Within DFT-LDA, HfZrSe10 (Amm2) (remark: doubtful: it includes the strain energy of another functional's geometry) is found to have an enthalpy of mixing ΔH<sub>mix</sub> from the Cmcm end members ZrSe<sub>5</sub> and HfSe<sub>5</sub> of -0.090 meV/atom.